* WSi₂ (space group I4/mmm), interstitial chlorine diffusion, highest saddle point for 3D diffusion, Cl coordinated by 4 Si and 1 W, host Si displaced from lattice sites: r2SCAN shortest Cl-Si distance 2.08 Å, shortest Cl-W distance 2.22 Å, distance of Cl from the nearest ideal Si site (a vacated one) 1.50 Å, length of Cl's hop 1.75 Å